the Wannier-Mott model (on r2SCAN's masses and permittivity) predicts that Li2MgSnSe4 (space group I-42m) has a Wannier exciton Bohr radius a$_{X}$ of 14.0 Å and a Wannier-Mott exciton binding energy of 0.104 eV. the Wannier-Mott model (on r2SCAN's masses and permittivity) predicts that wurtzite gallium phosphide (space group P6$_{3}$mc, No. 186) has a Wannier exciton Bohr radius a$_{X}$ of 43.6 Å and a Wannier-Mott exciton binding energy of 0.018 eV. the Wannier-Mott model (on r2SCAN's masses and permittivity) predicts that Na$_{2}$ZnGeSe$_{4}$ (space group Pc, No. 7) has a Wannier exciton Bohr radius a$_{X}$ of 13.9 Å and a Wannier-Mott exciton binding energy of 0.096 eV. the Wannier-Mott model (on r2SCAN's masses and permittivity) gives chalcostibite CuSbS2 (space group Pnma) a Wannier exciton Bohr radius a$_{X}$ of 21.4 Å and a Wannier-Mott exciton binding energy of 0.027 eV. the Wannier-Mott model (on r2SCAN's masses and permittivity) gives SbSeI (antimony selenoiodide) (space group Pnma, No. 62) a Wannier exciton Bohr radius a$_{X}$ of 23.2 Å and a Wannier-Mott exciton binding energy of 0.029 eV. the Wannier-Mott model (on r2SCAN's masses and permittivity) predicts that NaMgSb (space group F$\bar{4}$3m, No. 216) has a Wannier exciton Bohr radius a$_{X}$ of 47.6 Å and a Wannier-Mott exciton binding energy of 0.019 eV. the Wannier-Mott model (on r2SCAN's masses and permittivity) gives LiSbSe2 (space group Fdd2) a Wannier exciton Bohr radius a$_{X}$ of 80.3 Å and a Wannier-Mott exciton binding energy of 0.006 eV. the Wannier-Mott model (on r2SCAN's masses and permittivity) gives CuInSi$_{2}$SbAs$_{3}$ (space group P1, No. 1) a Wannier exciton Bohr radius a$_{X}$ of 139.6 Å and a Wannier-Mott exciton binding energy of 0.003 eV. the Wannier-Mott model (on r2SCAN's masses and permittivity) predicts that Li$_{3}$RhH$_{4}$ (space group Cmcm, No. 63) has a Wannier exciton Bohr radius a$_{X}$ of 16.8 Å and a Wannier-Mott exciton binding energy of 0.048 eV. the Wannier-Mott model (on r2SCAN's masses and permittivity) predicts that stannite Cu$_{2}$CdSiTe$_{4}$ (space group I$\bar{4}$2m, No. 121) has a Wannier exciton Bohr radius a$_{X}$ of 89.7 Å and a Wannier-Mott exciton binding energy of 0.007 eV. the Wannier-Mott model (on r2SCAN's masses and permittivity) predicts that CsSnI3 (space group P4/mbm) has a Wannier exciton Bohr radius a$_{X}$ of 92.2 Å and a Wannier-Mott exciton binding energy of 0.011 eV. the Wannier-Mott model (on r2SCAN's masses and permittivity) predicts that K$_{2}$PtSe$_{2}$ (space group Immm, No. 71) has a Wannier exciton Bohr radius a$_{X}$ of 4.2 Å and a Wannier-Mott exciton binding energy of 0.324 eV. the Wannier-Mott model (on r2SCAN's masses and permittivity) gives Ca$_{3}$(BO$_{3}$)As (space group R$\bar{3}$c, No. 167) a Wannier exciton Bohr radius a$_{X}$ of 4.1 Å and a Wannier-Mott exciton binding energy of 0.376 eV. the Wannier-Mott model (on r2SCAN's masses and permittivity) gives CuZnGaTe$_{3}$ (space group C222$_{1}$, No. 20) a Wannier exciton Bohr radius a$_{X}$ of 84.7 Å and a Wannier-Mott exciton binding energy of 0.008 eV. the Wannier-Mott model (on r2SCAN's masses and permittivity) gives WMo$_{2}$Se$_{6}$ (space group P$\bar{6}$m2, No. 187) a Wannier exciton Bohr radius a$_{X}$ of 12.1 Å and a Wannier-Mott exciton binding energy of 0.056 eV. the Wannier-Mott model (on r2SCAN's masses and permittivity) gives Hg$_{3}$O$_{2}$Cl$_{2}$ (space group P2$_{1}$/c, No. 14) a Wannier exciton Bohr radius a$_{X}$ of 13.2 Å and a Wannier-Mott exciton binding energy of 0.095 eV.